crystal; symmetry; case; functional; remark; ionization potential [eV]
tetragonal ZnBr₂ (zinc bromide); I4̄2d, #122; (110) surface plane, film 6.1 angstroms in thickness; r²SCAN; -; 7.32
tetragonal AuCsH₃(100); I4/mmm, #139; film 12.5 angstroms in thickness; r²SCAN; -; 5.42
tetragonal ordered In₀.₅Al₀.₅Bi(110); I4̄2d, #122; film 9.3 angstroms in thickness; HSE; -; 4.50
monoclinic Cd₂OS(010); Cm, #8; film 5.8 angstroms in thickness; HSE; -; 6.32
LuAgTe2; P-421m; (100) surface, 13.7 Å film; HSE; -; 5.90
CaPS3; -; C substituting for P in a sheet, 1 in 6; HSE; doubtful: the cell's symmetry or starting geometry may have kept it from a lower structure; 7.37
orthorhombic Pb₅S₂SeTe₂(010); Imm2, #44; film 6.2 angstroms in thickness; HSEsol; -; 4.78
tetragonal LaVO₄ (lanthanum vanadate); I4₁/a, #88; (001) surface plane, film 8.9 angstroms in thickness; r²SCAN; -; 7.06
CsLi2Sb; Pmmn; (100) surface, 4.8 Å film; HISS+SOC; -; 3.02
ZrGe₂O₆; -; (101̄1)-oriented film, thickness ≈ 12 Å, indices referred to the ordered cell; r²SCAN; -; 7.38
cubic KCsSiH₆(110); F4̄3m, #216; film 8.6 angstroms in thickness; MS-B86bl; -; 4.35
chalcopyrite-ordered In₀.₅Ga₀.₅As(110); -; film 6.2 angstroms in thickness; HSEsol; -; 5.43
YSc2N3; Pmmn; (100) surface, 8.1 Å film; HISS; -; 3.43
monoclinic ordered InSe₀.₇₅S₀.₂₅; Pm, #6; nanosheet, 2-layer; r2SCAN+rVV10; doubtful; 5.96
orthorhombic HfY₂O₅(001); Cmcm, #63; film 16.1 angstroms in thickness; HSE; -; 5.39
monoclinic Ba₄SbBr₅(110); C2/m, #12; film 19.0 angstroms in thickness; r2SCAN+D3(BJ); -; 3.98
rhombohedral AlIrF₆(101̄0); R3̄, #148; film 7.1 angstroms in thickness; r²SCAN; -; 7.22
orthorhombic Cd₂OSe(100); Cmc2₁, #36; film 3.7 angstroms in thickness; r2SCAN+D3(BJ)-ATM; -; 6.01
orthorhombic ordered Sn₀.₅Ge₀.₅Te(100); Fdd2, #43; film 15.1 angstroms in thickness; HSE; -; 4.70
orthorhombic SnSTe(110); Imma, #74; film 11.1 angstroms in thickness; r²SCAN; doubtful: this method may have relaxed the cell to another structure than the given one; 5.79
GdSeO3Cl; Pnma; (010) surface, 3.5 Å film; HISS; -; 8.47
LiSb3O4Cl2; Amm2; (110) surface, 3.7 Å film; HSE; -; 6.15
TeSe2; C2/m; sheet, 1 layer; DFT-LDA; -; 5.52
tetragonal AgAlO₂ (silver aluminate); I4̄2d, #122; (110) surface plane, film 5.2 angstroms in thickness; r²SCAN; -; 5.96